Computed values

At the optB88-vdW level, Cu1 Mg2 Si1 in P63/mmc, hexagonal shows an enthalpy of formation of 0.0 eV/atom.
According to DFT-r2SCAN, Lu2OCl4 in Pnna has an enthalpy of formation of -2.8 eV/atom.
At the r2SCAN+rVV10 level, Bi4 Cs1 In1 Sn1 Ti6 in R3m, rhombohedral shows a maximum local moment m_max of 0.57 μB, a magnetisation μ0M of 0.01 T, an abs(P(EF)) of 1 % and an energy advantage of parallel spin alignment over the best alternative arrangement of -12 meV per magnetic atom.
At the DFT-r2SCAN level, Ge1 Pt1 Y1(1 0 0) surface in Pnma, orthorhombic shows a surface energy of 1.5 J/m2.
At the DFT-HSE06 level, Nb1 O6 Re1 in P-1, triclinic shows a computed band gap Eg of 1.9 eV.
According to DFT-r2SCAN, Ba6 Nb4 O19 Ti4 in Fmm2, orthorhombic has a bulk modulus B0 of 133 GPa.
At the r2SCAN+rVV10 level, Bi1 Ge12 Sc3 Se18(01-15) surface in R-3, rhombohedral shows a surface energy of 0.5 J/m2.
According to r2SCAN+rVV10, SnGeF4 in P212121 has a density of 4.45 g/cm3 and an E_coh per atom of 4.14 eV/atom.
At the DFT-HSE06 level, Ba2ZrSe2S2 in I4/mmm shows a computed min. direct gap of 1.20 eV and a bandgap calculated with spin–orbit coupling (SOC) of 1.09 eV.
According to DFT (LDA), Ca2 Cu1 Si3 Sr1 Zn2(1 1 2) surface in Cmcm, orthorhombic has a surface energy of 1.1 J/m2.
According to DFT-r2SCAN, Sn7O8 in P21/c has a volume of 18 Å³/atom.
At the DFT-r2SCAN level, Cd1 N29 Pm29 S1 in C2/m, monoclinic shows a volume of 17 Å³/atom.